| Formula | System | Method | Remark | Result |
|---|---|---|---|---|
| (benzene)(1,3-cyclohexadiene)ruthenium adsorbed on bare Mo(110) | coverage 0.89 per nm², intact | r2SCAN+rVV10 | partly dissociated, with a bond stretched by over 18% | min. d(Ru–Mo), adsorbate Ru to surface Mo 2.61 Å; min. d(C–Mo), adsorbate C to surface Mo 2.15 Å; min. d(H–Mo), adsorbate H to surface Mo 2.01 Å; largest-magnitude change in Ru-C bond length on adsorption (signed) 1.030 Å; largest adsorption-induced change in C-C bond length 0.098 Å; largest-magnitude change in C-H bond length on adsorption (signed) 0.074 Å |
| (benzene)(1,3-cyclohexadiene)ruthenium adsorbed on bare β-Mo2N(001) | molecular adsorption, coverage 0.69 nm⁻² | rev-vdW-DF2 | partly dissociated, with a bond stretched by over 18%; the surface is metastable, as it has a lower form | min. d(Ru–Mo), adsorbate Ru to surface Mo 2.69 Å |